MnTiHfMg₃N₆ (C2) by r2SCAN => directional harmonic mean hole mass ⟨1/m_h*⟩⁻¹ 0.516 m₀, G_H 156.7 GPa, Young's modulus E in the Hill approximation 376.2 GPa, maximum atom-resolved spin moment 2.926 μ_B, mixing energy relative to Mg₃HfTi₂N₆ and Mg₃HfMn₂N₆ in the C2/m structure 7.744 meV/atom, Voigt-Reuss-Hill Poisson ratio ν_VRH 0.200
Ba₄SiCl₄ (C2/m), substitutional cesium on the barium site (Cs_Ba) (next to 4 Cl and 2 Si), 1 in every 12 substituted by PBEsol+D3 => calculated widest DOS gap near the Fermi level E_F 0.234 eV, calculated HOMO-LUMO gap 0.000 eV
Ru by HSE06 => N(E) within ~0.4 eV of E_F 0.623 states/eV per atom
PtCoFe₂ (I4̄m2), neutral antisite cobalt on the platinum sublattice (Co_Pt), 36 atoms per supercell by r2SCAN => N(E) within ~0.4 eV of E_F 0.721 states/eV per atom, spin polarization near the Fermi level -64.16 %, net spin magnetization integrated over the cell 75.21 μ_B, maximum atom-resolved spin moment 3.129 μ_B
NaCsSb (I4/mmm), (1 0 0) surface, 10.9 Å thin film by WC (remark: doubtful: it includes the strain energy of another functional's geometry) => surface energy σ 0.29 J/m²
FeMnScB₂ (I4̄m2), neutral boron monovacancy (V_B), 25 atoms per supercell by PBEsol => largest displacement magnitude among host-lattice atoms 0.339 angstrom
Ir₂Si (Pnma), (0 1 0) surface, 4.0 Å thin film by HSE06 => work function 5.15 eV
Cd₂Mg₂Se₃Te (R3m) by HSE06 => a-axis lattice constant 4.358 angstrom, c-axis lattice parameter 42.67 angstrom, mass per unit volume 4.529 g cm⁻³, mean NN distance 2.640 angstrom, minimum nearest-neighbour distance 2.581 angstrom
AgMgRbTe₂ (I4̄m2), (1 0 0) surface, 13.4 Å thin film by HISS+SOC => ionization potential (IP) 4.92 eV
Al₃Pd₂Nb (P4/mmm), (1 0 1) surface, 11.3 Å thin film by HSE06 (remark: doubtful) => N(E) within ~0.2 eV of E_F 0.348 states/eV per atom
ZrGe₅N₈ (I4̄), neutral germanium monovacancy (V_Ge) (site 2 of 2), 28 atoms per supercell by PBEsol (remark: doubtful: the cell, or its vacuum, may be too small for this result) => net spin magnetization integrated over the cell 2 μ_B, maximum atom-resolved spin moment 0.494 μ_B
Cu₃Ca₂Ge (P6₃/mmc), (101̄0) surface, 4.6 Å thin film by r2SCAN => mean NN distance 2.625 angstrom, distance between the top and bottom atomic planes of the slab 3.387 angstrom, minimum nearest-neighbour distance 2.405 angstrom
AuLa₂Ge (P4/mmm), neutral antisite lanthanum on the gold sublattice (La_Au), 32-atom host supercell, chemical potentials taken from the elemental phases by PBEsol => E_f 1.98 eV
Al₅WNbTi (P4/mmm), substitutional gallium on the aluminum site (Ga_Al) (next to 6 Al, 2 Nb, 2 Ti and 2 W), 1 in every 20 substituted by PBEsol => N(E) within ~0.4 eV of E_F 0.583 states/eV per atom
BaSiF6 (Fm-3m), (110) surface, 12.1 Å film by optB88-vdW => ionization potential (IP) 7.64 eV
La2Pt3PdSn2 (P3m1) by r2SCAN => enthalpy of formation -0.99 eV/atom
Al₆GaAg₂ (C2/m), neutral neon interstitial defect (Neᵢ), 27-atom host supercell, chemical potentials taken from the elemental phases by r2SCAN (remark: doubtful: the cell, or its vacuum, may be too small for this result) => E_f 3.49 eV
Zn₅Cu₄Rh (P4/mmm), (1 1 0) surface, 4.2 Å thin film by MACE-MPA-0 (machine-learned potential) => surface energy σ 1.02 J/m²
Al₄GaAu₃La₂ (C222), substitutional yttrium on the lanthanum site (Y_La), 1 in every 6 substituted by r2SCAN => N(E) within ~0.4 eV of E_F 0.407 states/eV per atom
Ag₃Pd₅ (Fmmm) by EAM (force field) => V/N 15.4 Å³ per atom
Ir₃Ru (Pm3̄m), substitutional copper on the iridium site (Cu_Ir), 1 in every 24 substituted by vdW-DF2 => N(E) within ~0.4 eV of E_F 0.923 states/eV per atom
Bi2Sb2Te3 (R-3m), (11-20) surface, 10.9 Å film by HISS => work function 4.63 eV
ordered Sr₀.₅Ca₀.₅Ag (P4/mmm), (1 1 0) surface, 8.0 Å thin film by r2SCAN (remark: doubtful) => N(E) within ~0.2 eV of E_F 0.793 states/eV per atom
Ga₂PtLa (Cmcm), (0 0 1) surface, 8.6 Å thin film by optB88-vdW (remark: doubtful: it includes the strain energy of another functional's geometry) => surface energy σ 1.28 J/m²